Simulation summary

According to r2SCAN meta-GGA, Bi2TaK3O9 (P4/mmm) has an energy of formation of -1.80 eV per atom.